DFT results

When YZnNiGe$_{2}$ (I-4m2, No. 119) is calculated with optB88-vdW, the DOS near E$_{F}$ (about ±0.4 eV) is 0.259 states/eV per atom.
We ran DFT-r2SCAN on Nb$_{4}$AsP$_{3}$ (Cm, No. 8) (remark: doubtful: the average over energy may be far from the value at the Fermi level itself, and can even change the other way) and found that its DOS near E$_{F}$ (about ±0.4 eV) is 0.242 states/eV per atom.
When a neutral vacancy on the In sublattice in MgIn$_{2}$Ga$_{9}$ (P4/mmm, No. 123) (24-site supercell) is calculated with DFT-PBEsol, the DOS near E$_{F}$ (about ±0.4 eV) is 0.398 states/eV per atom.
When NbVW$_{2}$ (F-43m, No. 216) is calculated with DFT (LDA), the DOS near E$_{F}$ (about ±0.4 eV) is 0.849 states/eV per atom.
When the neutral H interstitial in Rh$_{5}$GaS$_{8}$ (F222, No. 22) (28-site supercell) is calculated with DFT-PBEsol, the DOS near E$_{F}$ (about ±0.4 eV) is 0.445 states/eV per atom.
We ran TM on a neutral Rh vacancy (5-fold site) in La2Rh3GaSi4 (P-4m2) (30-atom cell) and found that its DOS near E$_{F}$ (about ±0.4 eV) is 0.502 states/eV per atom.
We ran DFT-r2SCAN on P substituting for Te in Hf2Te3 (R-3) (1 in 18) and found that its DOS near E$_{F}$ (about ±0.4 eV) is 0.434 states/eV per atom.
We ran HSE12s on Mg$_{7}$CuO$_{8}$ (P4/mmm, No. 123) (remark: doubtful: a missing or small moment may come from starting with too little spin, or none) and found that its DOS near E$_{F}$ (about ±0.4 eV) is 0.069 states/eV per atom.
When DyTl$_{3}$ (Pm-3m, No. 221) is calculated with DFT-HSE06 (remark: doubtful: the cells may be in different spin or electronic states, so their differences needn't come from the stated change), the DOS near E$_{F}$ (about ±0.4 eV) is 1.060 states/eV per atom, the spin polarization ratio near the Fermi energy is -61.67 % and the largest atomic spin magnetic moment is 4.368 Bohr magnetons.
We ran DFT-HSE06 on Ti3InS6 (P-3m1) and found that its DOS near E$_{F}$ (about ±0.4 eV) is 0.301 states/eV per atom.
When TaWO$_{4}$ (Cm, No. 8) is calculated with HSE06+D3(BJ) (remark: doubtful: the average over energy may be far from the value at the Fermi level itself, and can even change the other way), the DOS near E$_{F}$ (about ±0.4 eV) is 0.217 states/eV per atom.
When a neutral vacancy on the La sublattice (14-fold site) in La$_{5}$Ag$_{2}$Sn (I4/mcm, No. 140) (32-site supercell) is calculated with r2SCAN+SOC, the DOS near E$_{F}$ (about ±0.4 eV) is 1.200 states/eV per atom.